Calculated properties

With PET-MAD-S 1.6 (machine-learned potential), we obtain for matlockite-type PbFBr (remark: doubtful: it includes the strain energy of another functional's geometry) an energy of formation of -1.94 eV per atom. Calculations on an isolated sheet of α-titanium trichloride (No. 148) (layer count 1) with PET-OMat-S (machine-learned potential) (remark: doubtful: it includes the strain energy of another functional's geometry) yield an energy of formation of -1.81 eV per atom.